First-principles data

[harmonic transition-state theory on RPBE//rev-vdW-DF2] bond-breaking step that turns adsorbed COH into adsorbed CO plus hydrogen adatom on Co/Si-terminated CoSi(100) (remark: the saddle has no imaginary mode on a rigid slab; the saddle is mainly another motion than the bond's breaking): log10 of the forward rate constant in s⁻¹ (200 °C) = 10.8, log10 of the forward rate constant in s⁻¹ (300 °C) = 11.1, log10 of the forward rate constant in s⁻¹ (400 °C) = 11.3, log10 of the backward rate constant in s⁻¹ (300 °C, per site at unit coverages) = -6.1